crystal	symmetry	functional	volume [Å³ per atom]
CsSiI3	R3m, #160	r2SCAN	43.4